First-principles data

With AM05, we obtain for hexagonal Ga₂Au₃Sr (P6/mmm, no. 191) a softest optical mode frequency at q = 0 (negative if unstable) of 37.66 cm^-1.
With r2SCAN+D3(BJ), we obtain for triclinic C₈H₁₄O₄ (P1, no. 1) (-0.5% equibiaxial strain in (010)) a hole eff. mass (directional harmonic avg.) of 3.957 m_0 and an avg. in-plane stress (+ = tension) of -0.053 GPa.
Calculations on monoclinic ordered ZrS₁.₅Se₀.₅ (Cm, no. 8) with rVV10 (remark: without LO-TO splitting) yield a highest phonon wavenumber at q = 0 (without LO–TO splitting) of 296 cm^-1.
With GGA-PBEsol, we obtain for monoclinic ordered ZnGa₀.₅Al₀.₅ (C2/m, no. 12) (remark: doubtful: the k-mesh, or the interpolation on it, may be too coarse) an electronic density of states near the Fermi level (within about 0.2 eV) of 0.288 states/eV per atom and an avg. Fermi velocity vF of 13.74 10⁵ m/s.